Simulation summary

1. monostrontium ruthenate (P6<sub>3</sub>mc), at a pressure of 20 GPa: r2SCAN meta-GGA length of lattice vector a 5.208 Å, lattice constant c 4.854 Å, mass per unit volume 6.895 g/cc, mean distance to the closest neighbouring atom 2.088 Å, shortest Ru–X distance (X in the first shell) 1.960 Å, distance from ruthenium to the furthest atom in its first coordination sphere 1.960 Å [expt.: SrRuO3 (orthorhombic, Pnma) at ambient pressure: density 6.484 g/cm³]
2. GaAl<sub>5</sub>N<sub>5</sub>Sb (P3m1), ε<sub>biax</sub> = +1.5% in the (0001) plane: r2SCAN+rVV10 length of lattice vector a 3.147 Å, lattice constant c 18.73 Å, mass per unit volume 4.099 g/cc, mean distance to the closest neighbouring atom 1.984 Å, shortest Sb–X distance (X in the first shell) 2.768 Å, distance from antimony to the furthest atom in its first coordination sphere 3.147 Å